According to VASP (PBEsol with hybrid band edges), WS2 with 10^20.7 niobium dopant atoms per cubic centimetre, synthesized at 900 °C with the anion share set to 1 has a log10 of the holes per cm³ of 20.70 and a supersaturation of 0.299 eV.

At the VASP (PBEsol with hybrid band edges) level, GaAs with 40% AlAs, doped with 10^19.9 cm⁻³ Be, grown at 900 °C with anion share 0.7 shows a log10 of the holes per cm³ of 19.63 and a supersaturation of -0.0720 eV.

At the DFT code (r²SCAN) level, GaSb with 10^20.5 beryllium dopant atoms per cubic centimetre, synthesized at 700 °C with the anion share set to 0.7 shows a log10 of the holes per cm³ of 20.50 and a log10 of the solubility per cm³ of 20.52.

According to VASP (PBEsol with hybrid band edges), ZnTe with 10^17.4 lithium dopant atoms per cubic centimetre, synthesized at 420 °C with the anion share set to 0.2 has a log10 of the holes per cm³ of 14.62, a log10 of the compensating charge per cm³ of 17.08 and a supersaturation of -0.205 eV.

According to our DFT code (r²SCAN), the 4H polytype of SiC containing 10^17.9 Al dopant atoms/cm³ after growth at 2200 °C with anion share 0.8 has a log10 of the holes per cm³ of 17.38, a log10 of the compensating charge per cm³ of 13.98, a log10 of the solubility per cm³ of 20.62 and a supersaturation of -2.01 eV.

At the HSE (33% exact exchange) defect energies in mass action level, GaSb, doped with 10^20.62 cm⁻³ Zn, grown at 700 °C with anion share 0.66 and 10^−1 bar of hydrogen, annealed at 400 °C shows a log10 of the holes per cm³ of 20.60.

According to VASP (PBEsol with hybrid band edges), Si with 40% Ge, doped with 10^20 cm⁻³ Ga, grown at 475 °C has a log10 of the holes per cm³ of 20.00, a log10 of the compensating charge per cm³ of 15.53 and a supersaturation of 0.321 eV.

At the HSE (25% exact exchange in Si, 33% in Ge) defect energies with mass action level, gallium-doped germanium grown at 900 °C with a dopant concentration of 10^19.9 cm⁻³ shows a log10 of the holes per cm³ of 19.90 and a supersaturation of -0.566 eV.

According to our DFT code (r²SCAN), SnS with 10^20.3 sodium dopant atoms per cubic centimetre, synthesized at 700 °C with the anion share set to 1 has a log10 of the holes per cm³ of 20.50, an acceptor level of 0.00141 eV and a supersaturation of -0.186 eV.

According to VASP (PBEsol), AlAs–GaAs alloy (36% GaAs) doped with Be to 10^19.5 cm⁻³, grown at 900 °C, anion share 0.65 and a hydrogen partial pressure of 10^−0.5 bar, with a post-growth anneal at 575 °C has a log10 of the holes per cm³ of 19.50, an acceptor level of 0.0443 eV, a log10 of the compensating charge per cm³ of 15.18, a log10 of the solubility per cm³ of 20.52 and a supersaturation of -0.493 eV.

According to VASP (PBEsol with hybrid band edges), SnSe with 10^19.05 sodium dopant atoms per cubic centimetre, synthesized at 500 °C with the anion share set to 1 has a log10 of the holes per cm³ of 19.25, an acceptor level of 0.00163 eV, a log10 of the compensating charge per cm³ of 14.17 and a supersaturation of -0.308 eV.

According to HSE (33% exact exchange) defect energies in mass action, CuI, doped with 10^16 cm⁻³ Li, grown at 150 °C with anion share 0.8 has a log10 of the holes per cm³ of 19.97.

According to VASP (PBEsol with hybrid band edges), GaP with 10^20.1 beryllium dopant atoms per cubic centimetre, synthesized at 1000 °C with the anion share set to 0.6 has a log10 of the holes per cm³ of 19.48, an acceptor level of 0.0392 eV and a supersaturation of 0.134 eV.

According to VASP (PBEsol), WS2–MoS2 mixed crystal with 25% MoS2 and Ta impurities at a density of 10^20.65 cm⁻³ (growth conditions: 900 °C, anion share 0.6) has a log10 of the holes per cm³ of 20.65, a log10 of the solubility per cm³ of 20.89 and a supersaturation of -0.175 eV.

At the VASP (PBEsol with hybrid band edges) level, SnO with 10^17.5 lithium dopant atoms per cubic centimetre, synthesized at 400 °C with the anion share set to 1 shows a log10 of the holes per cm³ of 17.48, an acceptor level of 0.0606 eV and a supersaturation of -0.159 eV.

According to VASP (PBEsol with hybrid band edges), GaAs with 10^17.5 beryllium dopant atoms per cubic centimetre, synthesized at 750 °C with the anion share set to 0.8 has a log10 of the holes per cm³ of 17.45, an acceptor level of 0.0202 eV, a log10 of the solubility per cm³ of 19.97 and a supersaturation of -1.02 eV.

According to our DFT code (r²SCAN), P/Cl co-doped ZnTe (P: 10^18.3 cm⁻³, Cl: 10^17 cm⁻³, growth temperature: 625 °C, anion share: 0.8) has a log10 of the holes per cm³ of 18.25, an acceptor level of 0.0447 eV and a supersaturation of 0.259 eV.

At the VASP (PBEsol) level, CdTe with 10% ZnTe, doped with 10^18.9 cm⁻³ Li, grown at 1000 °C with anion share 0.5 and 10^0 bar of hydrogen, annealed at 600 °C shows a log10 of the holes per cm³ of 18.75, an acceptor level of 0.0493 eV, a log10 of the compensating charge per cm³ of 17.96, a log10 of the solubility per cm³ of 21.39 and a supersaturation of -0.556 eV.

At the VASP (PBEsol with hybrid band edges) level, ZnSe–ZnTe mixed crystal with 11% ZnTe and As impurities at a density of 10^17 cm⁻³ (growth conditions: 800 °C, anion share 0.5) shows a log10 of the holes per cm³ of 12.23, a log10 of the solubility per cm³ of 16.55 and a supersaturation of 0.132 eV.

According to our DFT code (r²SCAN), BAs with 10^18.4 beryllium dopant atoms per cubic centimetre, synthesized at 900 °C with the anion share set to 1 has a log10 of the holes per cm³ of 18.27 and a supersaturation of -0.503 eV.

At the VASP (PBEsol with hybrid band edges) level, GaSb, doped with 10^19.81 cm⁻³ Cd, grown at 450 °C with anion share 0.83 shows a log10 of the holes per cm³ of 19.81, a log10 of the compensating charge per cm³ of 15.61 and a supersaturation of 0.102 eV.

According to VASP (PBEsol with hybrid band edges), GaAs with 10^17.55 magnesium dopant atoms per cubic centimetre, synthesized at 800 °C with the anion share set to 0.45 has a log10 of the holes per cm³ of 17.51, an acceptor level of 0.0203 eV, a log10 of the compensating charge per cm³ of 13.81 and a supersaturation of -0.460 eV.

At the DFT code (r²SCAN) level, Si with 8% Ge, doped with 10^20.11 cm⁻³ Ga, grown at 900 °C shows a log10 of the holes per cm³ of 20.11 and a log10 of the compensating charge per cm³ of 12.14.

At the DFT code (r²SCAN) level, aluminum-doped 4H-SiC with a doping concentration of 10^19.6 cm⁻³, grown at 1950 °C, an anion share of 0.5 and a hydrogen pressure of 10^−1 bar (remark: hydrogen from H2 or its compound with the anion, whichever gives it the lower chemical potential) shows a log10 of the holes per cm³ of 18.86, an acceptor level of 0.160 eV and a supersaturation of -0.687 eV.

At the VASP (PBEsol with hybrid band edges) level, CdTe with 10^18.5 silver dopant atoms per cubic centimetre, synthesized at 700 °C with the anion share set to 0.9 shows a log10 of the holes per cm³ of 17.19, an acceptor level of 0.0983 eV, a log10 of the solubility per cm³ of 20.00 and a supersaturation of -0.254 eV.

At the VASP (PBEsol with hybrid band edges) level, WSe2 with 10^20.6 niobium dopant atoms per cubic centimetre, synthesized at 1100 °C with the anion share set to 0.6 shows a log10 of the holes per cm³ of 20.60, a log10 of the solubility per cm³ of 20.86 and a supersaturation of -0.171 eV.

At the DFT code (r²SCAN) level, germanium–silicon with 5% silicon content, grown at 700 °C and doped with gallium to 10^19.9 atoms/cm³ shows a log10 of the holes per cm³ of 19.90.

At the DFT code (r²SCAN) level, cadmium-doped GaSe with a dopant concentration of 10^17.4 cm⁻³, grown at 900 °C with anion share 0.98 and a hydrogen partial pressure of 10^−2.5 bar shows a log10 of the holes per cm³ of 17.04, a log10 of the compensating charge per cm³ of 14.13 and a supersaturation of -0.215 eV.

According to HSE with exchange set by host (25% Si, 33% Ge), silicon–germanium with 20% germanium content, grown at 700 °C and doped with gallium to 10^19.15 atoms/cm³ has a log10 of the holes per cm³ of 19.15, an acceptor level of 0.0430 eV and a supersaturation of -0.0819 eV.

According to our DFT code (r²SCAN), GaAs doped to 10^19.3 cm⁻³ with zinc, grown at 600 °C in 10^−1 bar of hydrogen with the anion chemical potential a fraction 0.2 of the way from the anion-poor to the anion-rich limit, and subsequently annealed at 400 °C has a log10 of the holes per cm³ of 19.30 and a supersaturation of -0.208 eV.

According to VASP (PBEsol with hybrid band edges), Ge:Ga,Sn grown at 900 °C with [Ga] = 10^20.22 cm⁻³ and [Sn] = 10^20.3 cm⁻³ has a log10 of the holes per cm³ of 20.22, a log10 of the compensating charge per cm³ of 14.09 and a supersaturation of -0.313 eV.

According to our DFT code (r²SCAN), CuGaSe2, doped with 10^18 cm⁻³ K, grown at 450 °C with anion share 0.8 and copper share 0.5 has a log10 of the holes per cm³ of 20.80 and a log10 of the compensating charge per cm³ of 16.9.